Computed values

A surface Al atom (bonded to 6 O; 0.7 Å below the adsorbate-free surface's top heavy atom) beside the adsorbed product of the step SiMe2(NMe2)2 → SiMe2(NMe2)* + NMe2* on bare (0001) surface of α-Al2O3 (surface concentration Γ = 0.73 nm⁻²) was studied in PBEsol ΔSCF on r²SCAN+rVV10 geometries (remark: its lab check passed, but had no case like this; the product may have lower forms), where its core-level Al 2p3/2 binding-energy shift (relative to the substrate's own line) equals 0.18 eV.